{"compound": "a-Si3N4 surface bearing 4.3 NH2 groups and 4.3 NH groups per nm²", "system": "dicarbonyl(methylcyclopentadienyl)(nitrosyl)molybdenum adsorbed, A = 1.16 nm² per cell", "method": "optB88-vdW//r²SCAN+rVV10", "remark": "not checked against measurements; one patch of a glass that a learned potential made; the slab has a lower form", "molecular adsorption energy (negative if bound) [eV]": -1.00}
{"compound": "amorphous SiO2 with 4.1 OH per nm²", "system": "MoOCl4 adsorbed on a full inhibitor layer of (dimethylamino)trimethylsilane (bound by SiMe3(NMe2) + H* → SiC3H9* + C2H7N; 2.8 per nm²), less one molecule per cell,, 1.45 nm² cell", "method": "r²SCAN+rVV10", "remark": "not checked against measurements; one patch of a glass that a learned potential made; the slab has a lower form", "molecular adsorption energy (negative if bound) [eV]": -0.63}
{"compound": "bare W(110)", "system": "MoF6 adsorbed on a full inhibitor layer of trimethoxy(propyl)silane (bound by Si(nPr)(OMe)3 → SiC5H13O2* + CH2O* + ½ H2; 2.0 per nm²), 1.48 nm² cell", "method": "optB88-vdW//r²SCAN+rVV10", "remark": "not checked against measurements; the adsorbed precursor is ionized, so this holds only at about one per cell", "molecular adsorption energy (negative if bound) [eV]": -2.21}
{"compound": "a-Al2O3 (7.2 OH/nm²)", "system": "MoCl5 adsorbed, A = 1.11 nm² per cell", "method": "HSE06-D3(BJ)//r²SCAN+rVV10", "remark": "not checked against measurements; includes a rearrangement of the surface; one patch of a glass that a learned potential made; the reference surface relaxed to a lower form; the slab has a lower form", "molecular adsorption energy (negative if bound) [eV]": -2.37}
{"compound": "Cl-terminated monoclinic HfO2(-111) (2.3 terminal and 6.9 bridging Cl nm⁻²)", "system": "butanethiol adsorbed, A = 1.31 nm² per cell", "method": "ωB97M-V//r²SCAN+rVV10", "remark": "not checked against measurements; includes the strain of a crowded layer", "molecular adsorption energy (negative if bound) [eV]": -0.60}
{"compound": "Ru (0001), bare", "system": "trihydrido(trimethylamine)aluminium adsorbed, A = 1.01 nm² per cell", "method": "RPBE//r²SCAN+rVV10", "remark": "not checked against measurements", "molecular adsorption energy (negative if bound) [eV]": -2.95}
{"compound": "bare TiN(100)", "system": "pinacolborane adsorbed, 1.16 nm² cell", "method": "r²SCAN+rVV10", "remark": "not checked against measurements", "molecular adsorption energy (negative if bound) [eV]": -1.78}
{"compound": "Cu (111), bare", "system": "bis(cyclopentadienyl)ruthenium adsorbed on a full inhibitor layer of acetylacetone (enol) (bound by Hacac → C5H7O2* + ½ H2; 2.7 per nm²), A = 1.48 nm² per cell", "method": "rev-vdW-DF2//r²SCAN+rVV10", "remark": "not checked against measurements; the inhibitors move aside, over an unknown barrier", "molecular adsorption energy (negative if bound) [eV]": -0.37}